DFT results

When the (0001) Ti$_{2}$InN surface (P6$_{3}$/mmc) is calculated with PET-MAD (on structures that it relaxed, not DFT), the H$_{2}$ dissociation barrier starting from the gas-phase molecule, with energies and relaxed structures from a machine-learned interatomic potential is 0.00 eV.
We ran PET-MAD (on structures that it relaxed, not DFT) on the (001) LaRh$_{2}$Ge$_{2}$ surface (I4/mmm) and found that its H$_{2}$ dissociation barrier starting from the gas-phase molecule, with energies and relaxed structures from a machine-learned interatomic potential is 0.67 eV and its MLIP activation barrier E$_{a}$ for dissociation of adsorbed H$_{2}$ at MLIP-optimized geometries is 0.73 eV.
When the (131) LaNiGaGe surface (Cmcm) is calculated with PET-MAD (on structures that it relaxed, not DFT), the H$_{2}$ dissociation barrier starting from the gas-phase molecule, with energies and relaxed structures from a machine-learned interatomic potential is 0.00 eV and the MLIP activation barrier E$_{a}$ for dissociation of adsorbed H$_{2}$ at MLIP-optimized geometries is 0.07 eV.
We ran PET-MAD (on structures that it relaxed, not DFT) on the (011) surface of La3Cu4Pb4 (Immm) and found that its H$_{2}$ dissociation barrier starting from the gas-phase molecule, with energies and relaxed structures from a machine-learned interatomic potential is 0.36 eV and its MLIP activation barrier E$_{a}$ for dissociation of adsorbed H$_{2}$ at MLIP-optimized geometries is 0.53 eV.
We ran PET-MAD (on structures that it relaxed, not DFT) on the (010) surface of WP2 (Cmc21) and found that its H$_{2}$ dissociation barrier starting from the gas-phase molecule, with energies and relaxed structures from a machine-learned interatomic potential is 0.21 eV and its MLIP activation barrier E$_{a}$ for dissociation of adsorbed H$_{2}$ at MLIP-optimized geometries is 0.30 eV.